DFT results

With DFT-HSE06, we obtain for TaAu₅(010) [Amm2] (8.4 Å slab) (remark: doubtful: the cells may differ in a second way, such as a distortion that only some of them made, so their differences needn't come from the stated change) a density of states within about 0.2 eV of the Fermi level of 0.369 states/eV per atom.